Relaxed structures from a DFT study of interstitial Ni at the Si core of the basal 90° Shockley partial in SiC (P63mc)

They can include metastable forms and reference structures, such as a clean host or a free molecule. Learned potentials proposed many of the starting structures, and made any amorphous part.

The defect in the dipole's cell (C448NiSi448, charge +1, net moment 1 μB), relaxed in r2SCAN:
897
Lattice="19.5304 -20.1947 -1.4829 17.7455 20.1947 1.5496 0 0 12.3107" pbc="T T T"
C 7.013 -2.98 -0.085
Si 5.336 -2.253 -0.105
C 19.108 -17.97 -0.036
Si 20.907 -17.345 -0.036
C 20.986 -15.451 -0.012
C 15.692 -15.424 -0.015
Si 17.467 -14.8 -0.009
Si 22.779 -14.827 -0.005
C 17.5 -12.908 0.013
C 22.815 -12.921 0.022
Si 15.738 -12.274 0.014
Si 21.042 -12.287 0.021
Si 26.389 -12.316 0.046
C 10.428 -10.415 0.023
C 15.735 -10.397 0.033
C 21.051 -10.392 0.04
Si 13.962 -9.777 0.033
Si 19.271 -9.761 0.041
Si 24.618 -9.751 0.05
C 8.647 -7.952 0.005
Si 10.419 -7.356 0.037
C 31.821 -5.324 0.033
Si 6.935 -4.852 -0.033
Si 28.184 -4.595 0.045
C 33.756 -2.814 -0.001
C 28.188 -2.626 0.013
Si 31.998 -2.158 -0.01
C 26.399 -10.396 0.052
C 13.939 -7.9 0.051
C 19.246 -7.865 0.06
C 24.613 -7.832 0.065
C 29.976 -7.828 0.055
Si 15.693 -7.258 0.06
Si 21.017 -7.234 0.066
Si 26.398 -7.185 0.068
C 10.411 -5.508 0.061
C 15.64 -5.375 0.085
C 20.959 -5.342 0.088
C 26.381 -5.26 0.083
Si 12.136 -4.818 0.084
Si 17.386 -4.728 0.091
Si 22.725 -4.699 0.097
C 12.081 -2.934 0.132
C 17.27 -2.836 0.115
C 22.594 -2.803 0.134
Si 15.474 -2.219 0.124
Si 20.771 -2.189 0.123
Si 26.225 -2.082 0.126
C 20.564 -0.304 0.137
Si 18.757 0.324 0.128
Si 10.319 -2.407 0.156
C 15.249 -0.334 0.152
Si 13.422 0.279 0.198
Si 24.028 0.372 0.192
C 25.83 -0.223 0.301
C 9.895 -0.573 0.452
C 8.309 -0.558 1.1
C 29.643 -0.204 1.33
C 4.441 -2.876 1.446
Si 7.89 -2.391 1.441
Si 2.719 -2.214 1.449
C 2.935 -0.318 1.41
Si 4.763 0.293 1.363
Si 31.43 0.386 1.436
C 4.941 2.184 1.428
Si 6.78 2.768 1.437
Si 18.252 -17.332 1.506
C 23.659 -15.471 1.53
C 18.331 -15.441 1.526
Si 14.836 -14.775 1.528
Si 20.114 -14.812 1.531
C 14.857 -12.894 1.549
Si 7.766 -7.35 1.537
C 7.779 -5.495 1.52
C 31.01 -2.764 1.533
Si 34.685 -2.188 1.529
Si 29.219 -2.065 1.515
C 34.887 -0.292 1.489
Si 36.693 0.334 1.499
C 31.592 2.274 1.5
Si 33.369 2.884 1.513
Si 28.166 3.027 1.533
C 6.821 4.677 1.494
C 28.179 4.87 1.541
Si 29.95 5.455 1.54
Si 10.431 10.435 1.545
C 15.802 12.309 1.531
C 21.101 12.283 1.533
Si 17.587 12.93 1.527
Si 22.872 12.887 1.534
Si 12.247 12.967 1.532
C 17.648 14.824 1.506
C 22.91 14.763 1.51
Si 14.11 15.481 1.506
Si 19.44 15.451 1.5
C 19.56 17.349 1.468
Si 17.82 17.995 1.47
C 20.152 -12.913 1.555
C 25.489 -12.945 1.577
Si 13.092 -12.269 1.55
Si 18.384 -12.282 1.555
Si 23.713 -12.296 1.567
C 13.087 -10.405 1.567
C 18.387 -10.394 1.575
C 23.724 -10.39 1.584
Si 11.312 -9.805 1.565
Si 16.612 -9.764 1.576
Si 21.941 -9.756 1.583
Si 27.292 -9.75 1.595
C 11.3 -7.945 1.576
C 16.585 -7.876 1.596
C 21.925 -7.851 1.601
C 27.297 -7.82 1.603
Si 13.051 -7.297 1.592
Si 18.348 -7.244 1.602
Si 23.704 -7.213 1.607
Si 29.083 -7.178 1.594
C 13.016 -5.424 1.619
C 18.289 -5.356 1.625
C 23.661 -5.311 1.627
C 29.097 -5.243 1.584
Si 9.541 -4.917 1.601
Si 14.748 -4.752 1.629
Si 20.045 -4.716 1.631
Si 30.931 -4.668 1.567
Si 25.442 -4.65 1.632
C 10.508 2.085 1.648
C 15.934 2.202 1.649
C 21.245 2.229 1.643
C 26.432 2.389 1.636
Si 12.301 2.769 1.647
Si 17.695 2.838 1.639
Si 22.981 2.879 1.643
C 12.236 4.673 1.604
C 17.612 4.726 1.61
C 22.92 4.76 1.608
Si 8.627 5.287 1.561
Si 14.019 5.331 1.603
Si 19.375 5.366 1.606
Si 24.66 5.433 1.595
C 8.636 7.22 1.555
C 13.992 7.239 1.579
C 19.339 7.258 1.582
C 24.642 7.3 1.576
C 29.954 7.321 1.558
Si 12.204 7.863 1.57
Si 17.557 7.88 1.578
Si 22.867 7.896 1.578
Si 28.18 7.924 1.562
C 12.208 9.777 1.551
C 17.551 9.77 1.557
C 22.856 9.766 1.562
Si 15.777 10.406 1.551
Si 21.089 10.397 1.555
Si 26.396 10.381 1.565
C 9.557 -3.087 1.666
C 14.646 -2.86 1.661
C 19.92 -2.823 1.657
C 25.35 -2.747 1.663
Si 12.863 -2.26 1.681
Si 18.113 -2.202 1.656
Si 23.477 -2.16 1.667
C 17.91 -0.317 1.668
C 23.209 -0.281 1.715
Si 16.097 0.309 1.681
Si 21.406 0.339 1.679
C 12.573 -0.377 1.763
Si 10.702 0.186 1.891
Si 26.625 0.544 1.878
Si 7.493 0.207 2.747
Si 28.838 0.548 2.817
C 5.622 -0.36 2.874
C 19.109 -17.97 3.041
Si 20.908 -17.345 3.041
Si 6.935 -4.852 3.044
C 7.013 -2.98 2.993
Si 5.336 -2.253 2.973
C 32.249 -0.265 2.983
Si 2.08 0.321 2.957
Si 34.049 0.349 3.024
C 7.686 2.105 2.967
C 2.245 2.213 2.98
C 34.211 2.239 3.048
C 29.011 2.394 3.044
Si 4.06 2.826 2.975
Si 30.772 2.946 3.046
Si 5.932 5.332 3.034
C 14.982 14.839 3.048
C 20.292 14.806 3.044
Si 22.073 15.422 3.04
Si 16.786 15.463 3.041
C 16.906 17.362 3.016
C 20.987 -15.451 3.066
C 15.692 -15.424 3.062
Si 17.467 -14.8 3.068
Si 22.779 -14.827 3.073
C 17.5 -12.908 3.09
C 22.815 -12.921 3.1
Si 15.738 -12.274 3.091
Si 21.043 -12.287 3.098
Si 26.389 -12.315 3.124
C 10.428 -10.415 3.101
C 15.735 -10.396 3.11
C 21.051 -10.391 3.117
C 26.399 -10.396 3.13
Si 13.962 -9.777 3.11
Si 19.271 -9.76 3.118
Si 24.619 -9.75 3.127
C 8.647 -7.952 3.083
C 13.939 -7.9 3.129
C 19.247 -7.864 3.138
C 24.614 -7.831 3.142
C 29.975 -7.827 3.133
Si 10.419 -7.356 3.115
Si 15.693 -7.258 3.138
Si 21.019 -7.233 3.143
Si 26.399 -7.181 3.144
C 10.411 -5.508 3.139
C 31.817 -5.319 3.108
Si 28.181 -4.582 3.119
C 33.745 -2.813 3.072
C 28.172 -2.603 3.086
Si 31.979 -2.154 3.059
Si 9.544 2.693 3.139
C 9.528 4.627 3.118
C 14.933 4.71 3.148
C 20.273 4.738 3.149
C 25.545 4.83 3.134
C 30.814 4.816 3.072
Si 11.32 5.296 3.133
Si 16.706 5.354 3.144
Si 22.027 5.383 3.143
Si 27.299 5.47 3.091
C 11.31 7.22 3.111
C 16.671 7.252 3.12
C 21.995 7.267 3.12
C 27.294 7.327 3.099
Si 9.531 7.864 3.095
Si 14.884 7.872 3.114
Si 20.218 7.884 3.118
Si 25.519 7.914 3.112
C 9.537 9.788 3.085
C 14.883 9.771 3.094
C 20.208 9.767 3.098
C 25.51 9.772 3.105
Si 13.106 10.414 3.088
Si 18.438 10.403 3.092
Si 23.737 10.387 3.098
C 13.13 12.326 3.073
C 18.459 12.298 3.07
C 23.739 12.259 3.078
Si 14.924 12.941 3.067
Si 20.236 12.918 3.068
C 15.639 -5.376 3.163
C 20.963 -5.34 3.165
C 26.383 -5.257 3.158
Si 12.136 -4.818 3.162
Si 17.385 -4.728 3.168
Si 22.731 -4.696 3.171
C 12.081 -2.934 3.21
C 17.268 -2.836 3.192
C 22.613 -2.801 3.199
Si 10.319 -2.407 3.233
Si 15.473 -2.219 3.202
Si 20.781 -2.189 3.194
Si 26.223 -2.079 3.206
C 15.248 -0.334 3.229
C 20.564 -0.305 3.211
Si 18.757 0.323 3.204
C 13.242 2.171 3.199
C 18.6 2.215 3.181
C 23.864 2.259 3.187
Si 15.015 2.819 3.183
Si 20.35 2.853 3.177
Si 25.566 2.971 3.172
Si 13.422 0.279 3.275
Si 24.037 0.369 3.265
C 25.837 -0.222 3.368
C 9.895 -0.573 3.529
C 8.309 -0.558 4.178
C 29.624 -0.193 4.388
Si 4.763 0.293 4.441
C 4.441 -2.876 4.524
Si 7.89 -2.391 4.519
Si 2.719 -2.214 4.527
C 2.935 -0.318 4.488
Si 31.421 0.388 4.502
C 4.941 2.184 4.506
Si 6.78 2.768 4.515
C 19.562 17.348 4.546
Si 17.822 17.994 4.547
C 18.014 19.891 4.519
Si 18.255 -17.331 4.582
C 23.659 -15.471 4.608
C 18.332 -15.44 4.603
Si 14.838 -14.773 4.604
Si 20.115 -14.811 4.608
C 14.857 -12.892 4.627
C 20.152 -12.913 4.632
Si 13.093 -12.268 4.627
Si 18.385 -12.282 4.632
Si 23.713 -12.296 4.645
C 13.087 -10.405 4.645
Si 11.312 -9.805 4.643
Si 7.766 -7.35 4.615
C 7.779 -5.495 4.598
Si 30.929 -4.662 4.643
C 31.005 -2.758 4.61
Si 34.684 -2.188 4.601
Si 29.213 -2.052 4.584
C 34.892 -0.292 4.565
Si 36.695 0.334 4.576
C 31.592 2.275 4.575
Si 33.368 2.884 4.588
Si 28.167 3.026 4.6
C 6.821 4.677 4.571
C 28.179 4.87 4.618
Si 8.627 5.287 4.639
Si 29.95 5.455 4.615
C 8.636 7.22 4.633
C 29.954 7.321 4.636
Si 12.204 7.863 4.648
Si 28.18 7.924 4.639
C 12.207 9.777 4.629
C 17.551 9.77 4.634
C 22.857 9.766 4.639
Si 10.431 10.436 4.623
Si 15.777 10.406 4.629
Si 21.089 10.397 4.633
Si 26.396 10.381 4.643
C 15.803 12.308 4.609
C 21.101 12.283 4.611
Si 17.587 12.93 4.605
Si 22.872 12.887 4.612
Si 12.245 12.971 4.609
C 17.649 14.823 4.583
C 22.91 14.763 4.588
Si 14.106 15.482 4.582
Si 19.44 15.451 4.578
C 25.489 -12.945 4.655
C 18.387 -10.394 4.652
C 23.725 -10.389 4.661
Si 16.613 -9.764 4.653
Si 21.941 -9.756 4.661
Si 27.292 -9.749 4.673
C 11.3 -7.945 4.654
C 16.585 -7.875 4.673
C 21.925 -7.851 4.679
C 27.296 -7.819 4.68
Si 13.051 -7.297 4.67
Si 18.348 -7.244 4.679
Si 23.704 -7.213 4.684
Si 29.081 -7.173 4.67
C 13.016 -5.424 4.697
C 18.289 -5.356 4.702
C 23.661 -5.311 4.704
C 29.094 -5.234 4.66
Si 9.541 -4.917 4.679
Si 14.748 -4.752 4.706
Si 20.045 -4.716 4.707
Si 25.441 -4.651 4.706
C 9.557 -3.087 4.744
C 14.646 -2.86 4.739
C 19.922 -2.822 4.728
C 25.347 -2.75 4.741
Si 18.114 -2.202 4.73
Si 23.475 -2.16 4.74
C 17.91 -0.316 4.744
C 10.508 2.085 4.726
C 15.934 2.202 4.726
C 21.244 2.229 4.721
C 26.432 2.386 4.711
Si 12.301 2.769 4.725
Si 17.694 2.838 4.716
Si 22.98 2.879 4.717
C 12.236 4.673 4.682
C 17.612 4.726 4.688
C 22.919 4.761 4.686
Si 14.019 5.331 4.681
Si 19.375 5.366 4.683
Si 24.661 5.431 4.672
C 13.991 7.239 4.656
C 19.339 7.258 4.66
C 24.643 7.299 4.655
Si 17.557 7.88 4.655
Si 22.867 7.895 4.656
Si 12.863 -2.26 4.759
C 12.573 -0.377 4.841
C 23.2 -0.282 4.784
Si 16.097 0.309 4.758
Si 21.4 0.339 4.751
Si 26.613 0.54 4.945
Si 10.702 0.186 4.969
Si 7.493 0.207 5.824
Si 28.832 0.556 5.88
C 5.622 -0.36 5.952
C 32.256 -0.264 6.048
Si 2.08 0.321 6.035
C 7.686 2.105 6.045
C 19.108 -17.969 6.119
Si 20.908 -17.345 6.119
C 20.986 -15.451 6.143
C 15.695 -15.42 6.139
Si 17.47 -14.798 6.145
Si 6.935 -4.852 6.122
C 7.013 -2.98 6.071
C 33.753 -2.813 6.144
Si 5.336 -2.253 6.051
Si 31.992 -2.154 6.127
Si 34.054 0.351 6.096
C 2.245 2.213 6.058
C 34.214 2.241 6.124
C 29.013 2.4 6.116
Si 4.06 2.826 6.053
Si 30.775 2.95 6.117
C 30.815 4.819 6.149
Si 5.932 5.332 6.112
C 13.129 12.327 6.149
C 18.459 12.298 6.148
Si 14.924 12.942 6.144
Si 20.236 12.918 6.145
C 14.982 14.839 6.123
C 20.292 14.806 6.122
Si 22.073 15.422 6.118
Si 16.786 15.463 6.118
C 16.906 17.362 6.09
Si 22.779 -14.827 6.151
C 17.501 -12.906 6.167
C 22.815 -12.921 6.177
Si 15.739 -12.272 6.168
Si 21.043 -12.287 6.175
Si 26.389 -12.315 6.201
C 10.428 -10.416 6.179
C 15.735 -10.395 6.187
C 21.051 -10.392 6.195
C 26.399 -10.396 6.208
Si 13.962 -9.777 6.188
Si 19.271 -9.761 6.195
Si 24.619 -9.75 6.205
C 8.647 -7.952 6.16
C 13.939 -7.9 6.206
C 19.246 -7.864 6.215
C 24.614 -7.831 6.22
C 29.975 -7.825 6.209
Si 10.419 -7.356 6.192
Si 15.693 -7.258 6.215
Si 21.017 -7.234 6.221
Si 26.399 -7.182 6.222
C 10.411 -5.508 6.217
C 15.64 -5.375 6.24
C 20.961 -5.341 6.242
C 26.382 -5.256 6.235
C 31.818 -5.318 6.183
Si 12.136 -4.818 6.24
Si 17.386 -4.728 6.245
Si 22.727 -4.699 6.247
Si 28.182 -4.577 6.199
C 28.174 -2.593 6.171
Si 9.544 2.693 6.216
Si 25.567 2.969 6.243
C 9.528 4.627 6.196
C 14.934 4.71 6.226
C 20.273 4.738 6.226
C 25.546 4.827 6.214
Si 11.319 5.296 6.211
Si 16.706 5.354 6.221
Si 22.025 5.385 6.219
Si 27.299 5.471 6.165
C 11.31 7.22 6.189
C 16.671 7.252 6.198
C 21.995 7.268 6.198
C 27.294 7.327 6.177
Si 9.531 7.864 6.173
Si 14.884 7.872 6.192
Si 20.218 7.884 6.195
Si 25.518 7.914 6.189
C 9.537 9.788 6.162
C 14.883 9.772 6.171
C 20.208 9.767 6.175
C 25.51 9.772 6.183
Si 13.106 10.414 6.165
Si 18.439 10.403 6.17
Si 23.737 10.386 6.175
C 23.739 12.258 6.156
C 12.081 -2.934 6.288
C 17.27 -2.835 6.269
C 22.598 -2.802 6.268
Si 10.319 -2.407 6.311
Si 15.474 -2.218 6.279
Si 20.772 -2.188 6.267
Si 26.219 -2.084 6.279
C 15.249 -0.334 6.307
C 20.561 -0.304 6.287
Si 18.755 0.324 6.28
Si 24.009 0.37 6.331
C 13.242 2.171 6.276
C 18.599 2.216 6.258
C 23.863 2.261 6.265
Si 15.015 2.819 6.26
Si 20.348 2.854 6.253
C 25.798 -0.233 6.419
Si 13.422 0.279 6.353
C 9.895 -0.573 6.607
C 8.309 -0.558 7.256
C 29.646 -0.173 7.447
Si 4.763 0.293 7.519
C 4.44 -2.876 7.602
Si 7.89 -2.391 7.597
Si 2.719 -2.214 7.605
C 2.935 -0.318 7.565
C 34.887 -0.291 7.644
Si 31.453 0.399 7.567
C 4.94 2.184 7.584
Si 6.78 2.768 7.593
C 6.821 4.677 7.649
C 19.561 17.348 7.623
Si 17.82 17.995 7.624
C 18.013 19.891 7.598
Si 18.254 -17.331 7.661
C 23.659 -15.471 7.686
C 18.332 -15.44 7.681
Si 14.844 -14.766 7.682
Si 20.115 -14.811 7.686
C 14.86 -12.889 7.704
C 20.152 -12.913 7.71
C 25.489 -12.945 7.732
Si 13.093 -12.268 7.706
Si 18.385 -12.282 7.71
Si 23.713 -12.296 7.722
C 13.087 -10.405 7.723
C 18.387 -10.394 7.73
C 23.724 -10.389 7.739
Si 11.312 -9.805 7.721
Si 16.612 -9.764 7.731
Si 21.94 -9.758 7.738
C 11.3 -7.945 7.732
Si 7.766 -7.35 7.693
Si 13.051 -7.297 7.747
Si 29.082 -7.173 7.747
C 7.779 -5.495 7.676
C 29.096 -5.235 7.737
Si 30.934 -4.661 7.718
C 31.035 -2.756 7.673
Si 34.684 -2.187 7.678
Si 29.255 -2.059 7.656
Si 36.693 0.334 7.654
C 31.599 2.284 7.651
Si 33.377 2.889 7.664
Si 28.171 3.034 7.665
C 28.178 4.873 7.695
Si 8.627 5.287 7.716
Si 24.661 5.431 7.749
Si 29.952 5.458 7.691
C 8.636 7.22 7.711
C 13.991 7.24 7.734
C 19.339 7.258 7.737
C 24.643 7.298 7.732
C 29.954 7.323 7.713
Si 12.204 7.863 7.725
Si 17.557 7.88 7.733
Si 22.867 7.895 7.733
Si 28.179 7.924 7.717
C 12.207 9.778 7.707
C 17.551 9.77 7.712
C 22.857 9.765 7.717
Si 10.431 10.437 7.7
Si 15.777 10.406 7.706
Si 21.089 10.397 7.711
Si 26.396 10.381 7.72
C 15.802 12.309 7.686
C 21.101 12.282 7.689
Si 17.587 12.93 7.682
Si 22.872 12.887 7.69
Si 12.245 12.972 7.684
C 17.649 14.823 7.66
C 22.91 14.763 7.666
Si 14.108 15.482 7.658
Si 19.44 15.451 7.655
Si 27.292 -9.748 7.751
C 16.585 -7.875 7.751
C 21.923 -7.854 7.757
C 27.296 -7.816 7.758
Si 18.347 -7.244 7.757
Si 23.7 -7.218 7.762
C 13.016 -5.424 7.774
C 18.289 -5.356 7.78
C 23.654 -5.318 7.781
Si 9.541 -4.917 7.757
Si 14.748 -4.752 7.784
Si 20.045 -4.716 7.785
Si 25.432 -4.67 7.779
C 9.557 -3.087 7.821
C 14.647 -2.859 7.816
C 19.923 -2.822 7.807
C 25.3 -2.769 7.79
Si 12.864 -2.26 7.836
Si 18.114 -2.201 7.809
Si 23.437 -2.159 7.808
C 17.911 -0.316 7.823
Si 16.097 0.31 7.836
Si 21.391 0.342 7.829
C 10.509 2.085 7.803
C 15.934 2.202 7.804
C 21.241 2.231 7.798
C 26.444 2.373 7.791
Si 12.301 2.769 7.802
Si 17.694 2.839 7.794
Si 22.974 2.886 7.793
C 12.236 4.673 7.759
C 17.612 4.726 7.765
C 22.918 4.764 7.762
Si 14.019 5.332 7.758
Si 19.375 5.367 7.761
C 12.574 -0.377 7.919
C 23.192 -0.277 7.863
Si 10.702 0.186 8.047
Si 26.538 0.527 7.959
Si 7.493 0.207 8.902
Si 29.005 0.652 8.948
C 5.622 -0.36 9.029
C 7.012 -2.98 9.148
Si 5.335 -2.253 9.129
C 32.242 -0.263 9.134
Si 2.079 0.321 9.113
C 7.686 2.105 9.122
C 2.245 2.213 9.136
Si 4.059 2.826 9.131
C 19.108 -17.969 9.197
Si 20.907 -17.345 9.197
C 20.986 -15.451 9.221
C 15.693 -15.422 9.218
Si 17.469 -14.799 9.224
Si 22.779 -14.827 9.228
C 17.5 -12.907 9.246
Si 15.739 -12.272 9.247
C 8.647 -7.952 9.238
Si 6.935 -4.852 9.2
C 33.753 -2.812 9.225
C 28.321 -2.648 9.236
Si 31.993 -2.157 9.207
Si 34.051 0.351 9.178
C 34.211 2.241 9.203
C 29.028 2.443 9.195
Si 30.799 2.974 9.197
C 30.821 4.832 9.227
Si 5.932 5.332 9.189
Si 27.3 5.469 9.246
C 9.537 9.789 9.239
C 14.883 9.772 9.249
Si 13.106 10.415 9.242
Si 18.438 10.403 9.247
C 13.129 12.327 9.225
C 18.459 12.299 9.225
C 23.739 12.258 9.234
Si 14.924 12.942 9.221
Si 20.236 12.918 9.223
C 14.981 14.84 9.2
C 20.292 14.807 9.199
Si 22.073 15.422 9.196
Si 16.785 15.464 9.195
C 16.905 17.362 9.168
C 22.815 -12.921 9.255
Si 21.042 -12.288 9.253
Si 26.389 -12.315 9.279
C 10.428 -10.415 9.256
C 15.735 -10.395 9.266
C 21.05 -10.393 9.273
C 26.399 -10.396 9.285
Si 13.962 -9.777 9.266
Si 19.27 -9.761 9.273
Si 24.619 -9.75 9.282
C 13.939 -7.9 9.284
C 19.246 -7.865 9.293
C 24.613 -7.831 9.298
C 29.975 -7.826 9.286
Si 10.419 -7.356 9.27
Si 15.693 -7.258 9.293
Si 21.016 -7.235 9.299
Si 26.398 -7.181 9.301
C 10.411 -5.508 9.294
C 15.64 -5.375 9.318
C 20.959 -5.342 9.32
C 31.82 -5.319 9.259
C 26.379 -5.249 9.316
Si 12.136 -4.818 9.317
Si 17.386 -4.728 9.323
Si 22.725 -4.701 9.328
Si 28.187 -4.579 9.277
C 17.27 -2.835 9.347
C 18.599 2.216 9.337
C 23.853 2.272 9.341
Si 9.544 2.693 9.294
Si 15.015 2.819 9.338
Si 20.347 2.854 9.333
Si 25.567 2.964 9.329
C 9.528 4.627 9.274
C 14.934 4.71 9.304
C 20.273 4.738 9.305
C 25.547 4.823 9.288
Si 11.319 5.297 9.288
Si 16.706 5.354 9.299
Si 22.025 5.385 9.299
C 11.31 7.221 9.266
C 16.671 7.252 9.275
C 21.995 7.268 9.276
C 27.295 7.325 9.255
Si 9.531 7.865 9.25
Si 14.884 7.872 9.27
Si 20.218 7.884 9.273
Si 25.519 7.914 9.267
C 20.208 9.767 9.253
C 25.511 9.772 9.26
Si 23.737 10.386 9.253
C 12.082 -2.934 9.365
C 22.602 -2.802 9.356
Si 10.319 -2.407 9.389
Si 15.474 -2.218 9.357
Si 20.772 -2.188 9.35
Si 25.977 -2.118 9.366
C 15.249 -0.334 9.385
C 20.562 -0.303 9.369
Si 13.422 0.279 9.431
Si 18.755 0.324 9.361
Si 23.985 0.397 9.414
C 13.242 2.171 9.354
C 25.748 -0.206 9.501
Ni 27.627 -0.762 9.679
C 9.895 -0.573 9.685
C 8.309 -0.558 10.333
C 2.935 -0.318 10.643
C 29.615 -0.203 10.569
Si 4.763 0.293 10.596
Si 18.253 -17.331 10.739
C 4.44 -2.876 10.68
Si 7.89 -2.391 10.674
Si 2.718 -2.214 10.682
C 34.887 -0.291 10.722
Si 36.693 0.334 10.732
Si 31.439 0.394 10.662
C 4.94 2.184 10.661
C 31.59 2.279 10.731
Si 6.78 2.768 10.67
Si 33.373 2.887 10.745
C 6.821 4.677 10.727
C 17.648 14.824 10.738
C 22.91 14.763 10.743
Si 14.109 15.482 10.736
Si 19.44 15.451 10.733
C 19.56 17.349 10.701
Si 17.819 17.995 10.702
C 18.012 19.892 10.675
C 23.659 -15.471 10.763
C 18.331 -15.441 10.759
Si 14.838 -14.773 10.761
Si 20.114 -14.812 10.764
C 14.858 -12.893 10.782
C 20.152 -12.913 10.788
C 25.489 -12.945 10.81
Si 13.093 -12.268 10.784
Si 18.384 -12.282 10.789
Si 23.713 -12.296 10.8
C 13.087 -10.405 10.801
C 18.387 -10.394 10.808
C 23.724 -10.39 10.817
Si 11.312 -9.805 10.798
Si 16.612 -9.764 10.809
Si 21.94 -9.758 10.816
Si 27.292 -9.749 10.828
C 11.3 -7.945 10.809
C 16.585 -7.875 10.829
C 21.922 -7.855 10.835
C 27.297 -7.818 10.835
Si 7.766 -7.35 10.77
Si 13.051 -7.297 10.825
Si 18.347 -7.244 10.835
Si 23.699 -7.219 10.84
Si 29.084 -7.178 10.826
C 7.779 -5.495 10.753
C 29.099 -5.243 10.816
Si 9.541 -4.917 10.834
Si 30.942 -4.677 10.801
C 31.058 -2.776 10.779
Si 34.684 -2.187 10.76
Si 29.288 -2.126 10.782
Si 28.172 3.031 10.77
C 12.236 4.673 10.837
C 17.612 4.727 10.843
C 22.918 4.764 10.842
C 28.182 4.871 10.776
Si 8.627 5.287 10.794
Si 14.019 5.332 10.836
Si 19.375 5.367 10.839
Si 24.661 5.431 10.827
Si 29.953 5.458 10.774
C 8.636 7.22 10.788
C 13.991 7.24 10.812
C 19.339 7.258 10.815
C 24.643 7.299 10.808
C 29.955 7.322 10.792
Si 12.204 7.863 10.803
Si 17.557 7.88 10.811
Si 22.867 7.895 10.811
Si 28.18 7.924 10.795
C 12.207 9.778 10.784
C 17.551 9.771 10.79
C 22.857 9.765 10.795
Si 10.431 10.436 10.777
Si 15.777 10.406 10.784
Si 21.089 10.397 10.788
Si 26.396 10.381 10.798
C 15.802 12.309 10.763
C 21.101 12.283 10.766
Si 17.587 12.93 10.76
Si 22.872 12.887 10.767
Si 12.246 12.97 10.761
C 13.016 -5.424 10.852
C 18.289 -5.356 10.858
C 23.652 -5.32 10.861
Si 14.748 -4.752 10.862
Si 20.045 -4.716 10.864
Si 25.427 -4.669 10.872
C 9.557 -3.087 10.899
C 14.647 -2.86 10.894
C 19.923 -2.822 10.888
C 25.283 -2.771 10.933
Si 12.864 -2.26 10.914
Si 18.114 -2.202 10.888
Si 23.435 -2.162 10.915
C 17.911 -0.316 10.902
C 23.202 -0.279 10.949
Si 16.097 0.31 10.915
Si 21.396 0.342 10.913
C 10.509 2.085 10.881
C 15.934 2.202 10.882
C 21.242 2.231 10.877
C 26.439 2.392 10.872
Si 12.301 2.769 10.88
Si 17.694 2.839 10.872
Si 22.975 2.885 10.878
C 12.573 -0.377 10.996
Si 10.702 0.186 11.124
Si 26.59 0.566 11.142
Si 7.494 0.207 11.98
C 5.622 -0.36 12.107
Si 28.863 0.553 12.102
C 32.243 -0.264 12.213
Si 2.079 0.321 12.19
C 7.686 2.105 12.2
C 2.245 2.213 12.213
Si 4.059 2.826 12.208
C 16.905 17.362 12.247
Si 34.049 0.351 12.256
C 34.211 2.24 12.281
C 29.015 2.397 12.283
Si 30.778 2.949 12.283
C 30.815 4.818 12.306
Si 5.932 5.332 12.267
Si 27.3 5.471 12.326
C 11.31 7.22 12.344
C 27.295 7.327 12.333
Si 9.531 7.864 12.328
Si 14.884 7.872 12.347
Si 25.519 7.914 12.344
C 9.537 9.789 12.317
C 14.883 9.772 12.326
C 20.208 9.767 12.331
C 25.511 9.772 12.338
Si 13.106 10.414 12.32
Si 18.438 10.403 12.325
Si 23.737 10.386 12.331
C 13.129 12.327 12.304
C 18.459 12.299 12.303
C 23.739 12.258 12.311
Si 14.923 12.942 12.299
Si 20.236 12.918 12.301
C 14.981 14.84 12.279
C 20.292 14.807 12.277
Si 22.073 15.422 12.273
Si 16.785 15.464 12.274
C 13.242 2.171 12.432
C 18.6 2.216 12.415
C 23.865 2.262 12.418
Si 9.544 2.693 12.372
Si 15.015 2.819 12.416
Si 20.349 2.854 12.412
Si 25.566 2.977 12.412
C 9.528 4.627 12.351
C 14.934 4.71 12.381
C 20.273 4.738 12.383
C 25.546 4.833 12.367
Si 11.32 5.296 12.366
Si 16.706 5.354 12.377
Si 22.026 5.385 12.378
C 16.671 7.252 12.353
C 21.995 7.268 12.354
Si 20.218 7.885 12.351
C 18.012 19.891 13.753
